DFT results

At the LDA level, WMoIrAg (space group Pmm2) (-1.6% strain applied along the [100] axis) shows a length of lattice vector a of 2.694 Å, a cell parameter along the b axis of 4.461 Å, a c of 4.913 Å, a ρ of 16.31 g/cm^3, a mean distance to the closest neighbouring atom of 2.694 Å and a shortest Mo nearest-neighbour distance of 2.694 Å.